Computed values

MACE-MPA-0+D3(BJ) (machine-learned potential) run on ZnCdP2O7 (C2) (remark: doubtful: the cell and its end members may not have kept one structure) finished: mixing enthalpy with respect to C2/m Zn2P2O7 and C2/m Cd2P2O7 = 3.794 meV/atom